Calculated properties

We ran LAK on A-type lutetia (+1.5% biaxial (0001) strain at constant perpendicular cell length) and found that its energy relative to the unstrained cell is 6.453 meV/atom and its mean in-plane stress, positive in tension is 6.089 GPa.
When anatase hafnia (under +1.2% shear between [110] and [001]) is calculated with PBEsol, the energy relative to the unstrained cell is 0.171 meV/atom and the shear stress is 0.319 GPa.
When zinc-blende aluminum arsenide ((001) biaxial strain, ε = -1%) is calculated with GFN1-xTB (tight binding), the energy relative to the unstrained cell is 1.044 meV/atom and the mean in-plane stress, positive in tension is -0.804 GPa.
We ran PBEsol on hexagonal delafossite ScCuO2 ((10-10) biaxial strain, ε = -1.2%) and found that its energy relative to the unstrained cell is 3.926 meV/atom and its mean in-plane stress, positive in tension is -4.229 GPa.
When zinc-blende Si0.5Ge0.5 [F-43m] ((001) biaxial strain, ε = +0.5%) is calculated with r2SCAN, the energy relative to the unstrained cell is 0.542 meV/atom and the mean in-plane stress, positive in tension is 0.811 GPa.
We ran r2SCAN on Pb2SeTe [R-3m] (-1% biaxial strain in the (0001) plane) and found that its energy relative to the unstrained cell is 1.395 meV/atom and its mean in-plane stress, positive in tension is -0.703 GPa.
We ran MACE-MPA-0+D3(BJ) (machine-learned potential) on SnSSe [P2/m] (+2% uniaxial strain along [001]) and found that its energy relative to the unstrained cell is 2.896 meV/atom and its uniaxial stress, positive in tension is 1.926 GPa.
We ran GFN1-xTB (tight binding) on AlB5N6 [P-62m] (-3% uniaxial strain parallel to [1-100]) and found that its energy relative to the unstrained cell is 16.43 meV/atom and its uniaxial stress, positive in tension is -17.26 GPa.